r2SCAN gives BaV2TeO8 [#14] a net magnetic moment μ of 0.00 μ_B/atom.

r2SCAN gives Y6HfTcSi8O28 [#1] (remark: the magnetic order is undecided) a largest site-resolved magnetic moment of 3.42 Bohr magnetons, a volume magnetization μ0M of 0.10 T and a ferromagnetic stabilization energy relative to the lowest competing magnetic order of 0.0 meV per magnetic atom.